A Ga atom (bonded to 4 O at 1.83 to 1.90 Å) in amorphous oxide of In and Ga in the atomic ratio 2:1 (quenched, defect-free, sample ID 6) was studied in HSE06 on r2SCAN geometries (remark: such values missed their lab check; a learned potential made the glass), where its ⁷¹Ga C_Q equals 10.3 MHz. Within DFT (r2SCAN), a Ga atom (with a share of the trapped electrons; neighbours O at 1.86, 1.88 and 1.91 Å; nearest metal Ga at 2.38 Å; 1.92 Å from the defect) at an O vacancy holding one H (charge -1; as H on metal; the missing O was bonded to 3 Ga; nearest metals Ga at 1.4 Å, Ga at 1.9 Å, Ga at 2.0 Å, Ga at 3.2 Å and Ga at 3.5 Å) in amorphous In-Ga oxide (In:Ga = 1:5) (remark: such values missed their lab check; a learned potential made the glass; metals trap two of the electrons, and in HSE06 such forms are almost never as stable as charge +1) is found to have a ⁷¹Ga C_Q of -29.4 MHz and an electric-field-gradient (EFG) asymmetry η of 0.50. Within DFT (r2SCAN), a Ga atom (bonded to 4 O at 1.78 to 1.89 Å) in amorphous Ga₂O₃ (quenched, defect-free, sample ID 5) (remark: such values missed their lab check; a learned potential made the glass) is found to have a ⁷¹Ga C_Q of -22.3 MHz and an electric-field-gradient (EFG) asymmetry η of 0.05. A Ga atom (bonded to 4 O; 3.47 Å from the defect) at an O vacancy holding one H (charge +1; as H on metal; the missing O was bonded to 3 Ga; nearest metals Ga at 1.6 Å, Ga at 2.7 Å, Ga at 3.2 Å, Ga at 3.4 Å and Zn at 3.4 Å) in amorphous oxide of Ga and Zn in the atomic ratio 2:1 was studied in HSE06 on r2SCAN geometries (remark: such values missed their lab check; a learned potential made the glass; the sign means little, as η is near 1), where its ⁷¹Ga C_Q equals 14.5 MHz. A Ga atom (neighbours O at 1.88, 1.92 and 1.95 Å; H at 1.51 Å; nearest metal Ga at 3.05 Å; 1.51 Å from the defect) at an O vacancy holding one H (charge -1; as H on metal; the missing O was bonded to 2 In and 2 Ga; nearest metals In at 1.6 Å, In at 2.1 Å, Ga at 2.2 Å, Ga at 2.3 Å and Zn at 3.4 Å) in a-InGaZnO (In:Ga:Zn = 2:3:1) was studied in LAK on r2SCAN geometries (remark: such values missed their lab check; a learned potential made the glass; metals trap two of the electrons, and in HSE06 such forms are almost never as stable as charge +1; the sign means little, as η is near 1), where its ⁷¹Ga C_Q equals -36.1 MHz and its electric-field-gradient (EFG) asymmetry η equals 0.92. Within LAK on r2SCAN geometries, a Ga atom (bonded to 4 O; 2.93 Å from the defect) at interstitial H (charge -1; as a hydroxyl; nearest metals Ga at 2.4 Å, Ga at 2.5 Å, Ga at 2.9 Å, Ga at 3.0 Å and Ga at 3.2 Å) in amorphous Ga-Zn oxide (Ga:Zn = 5:1) (remark: such values missed their lab check; a learned potential made the glass; metals trap two of the electrons; includes a lasting rearrangement of the glass) is found to have a ⁷¹Ga C_Q of -22.5 MHz. Within DFT (r2SCAN), a Ga atom (bonded to 4 O; 3.76 Å from the defect) at an O vacancy (charge +2; the missing O was bonded to 3 Ga; nearest metals Ga at 2.2 Å, Ga at 2.6 Å, Ga at 2.6 Å, Ga at 3.1 Å and Ga at 3.2 Å) in amorphous oxide of In and Ga in the atomic ratio 1:2 (remark: such values missed their lab check; a learned potential made the glass; includes a lasting rearrangement of the glass) is found to have a ⁷¹Ga C_Q of -9.9 MHz and an electric-field-gradient (EFG) asymmetry η of 0.55. A Ga atom (bonded to 6 O; 3.61 Å from the defect) at interstitial H (charge -1; as a hydroxyl; nearest metals Ga at 2.5 Å, Ga at 2.6 Å, In at 2.8 Å, Ga at 2.8 Å and Ga at 3.6 Å) in a-InGaZnO (In:Ga:Zn = 1:4:1) was studied in HSE06 on r2SCAN geometries (remark: such values missed their lab check; a learned potential made the glass; metals trap two of the electrons, and in HSE06 such forms are almost never as stable as charge +1), where its ⁷¹Ga C_Q equals -23.3 MHz.